{"compound": "a free-standing (100) film of 6 cation layers cut from polar orthorhombic (Pca21) HfO2", "system": "polar axis c, at +1.5% biaxial strain, bare", "method": "LDA on r2SCAN+rVV10 geometries", "remark": "not checked against measurements; it may have no barrier to the lower form; only metastable", "γ_surf (mean of both faces, relative to the equally strained crystal) [J/m^2]": 1.90, "total energy minus that of the strain-free bulk P21/c structure [meV per cation]": 602.7, "size of the vacuum-level shift from one face to the other [eV]": 0.00}
{"compound": "a free-standing (111) film of 5 cation layers cut from non-polar orthorhombic (Pbcn) ZrO2", "system": "indexed on a 5.0 × 5.6 × 5.2 Å cell, with 2 × (O replaced by 2 F) on each face per 48 Å² cell", "method": "PBEsol on r2SCAN+rVV10 geometries", "remark": "not checked against measurements; the Pbcn crystal isn't quite a minimum", "γ_surf (mean of both faces, relative to the crystal and free HF and H2O at 0 K) [J/m^2]": -0.26, "E_rel w.r.t. bulk monoclinic P21/c, HF(g) and H2O(g) at 0 K [meV per cation]": 81.0, "energy of the exchange reaction between the bare film and HF, evolving H2O, per O replaced by 2 F (negative if exothermic) [eV]": -2.259, "size of the vacuum-level shift from one face to the other [eV]": 0.00}